## ordered AlP0.5As0.5 (space group R-3m, no. 166), (0001)-plane biaxial strain: +1.6%
DFT (r2SCAN) results
lattice strain Δd/d_0 of the (0001) planes: -1.313 %

## SrBe2P2 (space group P-3m1)
DFT (PBEsol) results
average volume per atom: 16.9 Å3/atom

## OsMn2Si (space group Pmmm, no. 47), (100)-plane biaxial strain: +2.4%
OFR2 results
remark: doubtful
electronic DOS in a window of about ±0.2 eV centered on the Fermi energy: 0.409 states/eV per atom
Fermi velocity averaged over the Fermi surface: 3.058 10⁵ m/s
spin polarization ratio near the Fermi energy: 93.99 %
max. atomic spin moment m_s: 2.952 μ_B
E(ε) − E(0): 18.07 meV atom⁻¹
average of the two in-plane principal stresses (tension taken as positive): 9.585 GPa

## B3AlP2As2 (space group R3m, no. 160)
DFT (PBEsol) results
average volume per atom: 14.3 Å3/atom

## Mn3FeB2 (space group Fmm2, no. 42), (001)-plane biaxial strain: -1%
DFT (PBEsol) results
lowest q = 0 optical phonon frequency ν_opt (minus sign if imaginary): 263.2 cm-1

## Al3Ga3P2Sb4 (space group P3m1, no. 156), uniaxially strained by +1.5% along [11-20], zero transverse strain
hybrid DFT (HSE06) results
theoretical band gap: 0.16 eV

## BaAs2 (space group C2/c, no. 15)
DFT (PBEsol) results
remark: without LO-TO splitting
highest phonon wavenumber at q = 0 (without LO–TO splitting): 139 cm-1

## BVO4 (space group I-4, no. 82)
hybrid DFT (HSE06) results
average volume per atom: 14.6 Å3/atom

## ordered InP0.75Sb0.25 (space group R3m, no. 160)
optPBE-vdW results
lowest q = 0 optical phonon frequency ν_opt (minus sign if imaginary): 30.46 cm-1

## Pd3Hg2 (space group C2/m, no. 12), constrained to the Hg2Ag3 lattice
DFT (PBEsol) results
theoretical band gap: 0.00 eV

## WMoN (space group C2/m)
BLYP results
remark: doubtful: it includes the strain energy of another functional's geometry
ΔE_f: -0.09 eV/atom

## ZnMgSi (space group P-62m, no. 189)
DFT (PBEsol) results
remark: without LO-TO splitting
highest phonon wavenumber at q = 0 (without LO–TO splitting): 269 cm-1

## ordered Mg0.75Zn0.25O (space group P3m1, no. 156), (0001)-plane biaxial strain: -0.75%
mBEEF results
E(ε) − E(0): 0.863 meV atom⁻¹
average of the two in-plane principal stresses (tension taken as positive): -1.675 GPa

## RbSrMg4 (space group F-43m)
mBEEF results
theoretical band gap: 0.00 eV

## InHg2AgSe3S (space group Cm, no. 8)
hybrid DFT (HSE06) results
average electron effective mass: 0.05 m_0

## Pd2Rb4SeS3 (space group Cm, no. 8)
hybrid DFT (HSE06) results
remark: doubtful
average electron effective mass: 0.69 m_0

## AgAuCs4As2 (space group C2/m, no. 12)
PBEsol+D3(BJ) results
ΔE_f: -0.50 eV/atom

## SnSrS3 (space group Pnma, no. 62), constrained to the CaSnS3 lattice
DFT (PBEsol) results
remark: without LO-TO splitting
highest phonon wavenumber at q = 0 (without LO–TO splitting): 354 cm-1

## Sc3PdGa3Ge2 (space group P-62m)
BEEF-vdW results
average volume per atom: 18.0 Å3/atom

## RhLuH6 (space group R-3m, no. 166)
DFT (LDA) results
lowest q = 0 optical phonon frequency ν_opt (minus sign if imaginary): 60.87 cm-1

## AlZr2 (space group I4/mcm, no. 140), uniaxially strained by +4.5% along [100], zero transverse strain
DFT (r2SCAN) results
electronic DOS in a window of about ±0.2 eV centered on the Fermi energy: 1.132 states/eV per atom
E(ε) − E(0): 18.39 meV atom⁻¹
uniaxial tensile stress (negative in compression): 6.136 GPa

## MgSrO4 (space group C2, no. 5)
WC results
average volume per atom: 12.3 Å3/atom

## Mg2CuPt3Zn6 (space group Imm2)
DFT (r2SCAN) results
mass per unit volume: 9.552 g/cc
average nearest-neighbor distance ⟨d_NN⟩: 2.585 Å
length of lattice vector a: 5.038 Å
unit-cell parameter b: 8.551 Å
lattice constant c: 8.794 Å
average distance from Pt to its 6 nearest neighbors: 2.585 Å

## V2Zr2CN3 (space group Cmmm, no. 65)
PET-OMat-S (machine-learned potential) results
lowest q = 0 optical phonon frequency ν_opt (minus sign if imaginary): 150.9 cm-1

## 4H-SnS2 (space group P63mc, no. 186), pressurized to 4.5 GPa
PBEsol on HSE06 bands+SOC results
one-third of the trace of the electron mobility tensor at 300 K: 172.7 cm²/Vs
in-plane (basal) electron mobility at 300 K: 162.7 cm²/Vs
c-axis electron mobility at 300 K: 192.8 cm²/Vs
directionally averaged hole mobility at 300 K: 27.69 cm²/Vs
hole mobility in the ab plane at 300 K: 7.114 cm²/Vs
μ_h (∥ c, 300 K): 68.85 cm²/Vs
experimental value: SnS2 (P-3m1): electron mobility 18 cm²/(V s) (Hall mobility, n-type), electron mobility 46 cm²/(V s) (single crystal, 298 K, n-type, vapor transport, annealed 500 C in sulfur); SnS2 (P-3m1) at ambient pressure: electron mobility 50 cm²/(V s) (single crystal)

## ordered Ge0.25Si0.75 (space group Pmma, no. 51), uniaxially strained by +2% along [100], zero transverse strain
GFN1-xTB (tight binding) results
theoretical band gap: 0.28 eV

## SiC (space group P42/mnm), -1% uniaxial strain along [100]
GW (G0W0@r2SCAN) results
theoretical band gap: 3.12 eV
experimental value: unstrained SiC (4H, P63mc): band gap 3.23 eV (300 K)

## Co2ZrBSi (space group I4mm, no. 107)
DFT (LDA) results
average volume per atom: 11.3 Å3/atom

## MnPd2PtO6 (space group Cmmm)
DFT (LDA) results
electronic DOS in a window of about ±0.2 eV centered on the Fermi energy: 0.413 states/eV per atom
spin polarization ratio near the Fermi energy: -26.04 %
max. atomic spin moment m_s: 3.941 μ_B

## Ti2CP (space group P63/mmc, no. 194)
DFT (r2SCAN) results
ΔE_f: -1.16 eV/atom

## LuAsTe (space group P4/nmm, no. 129)
hybrid DFT (HSE06) results
average volume per atom: 23.9 Å3/atom

## WMoRh2 (space group Cmmm)
HSE12 results
electronic DOS in a window of about ±0.2 eV centered on the Fermi energy: 0.393 states/eV per atom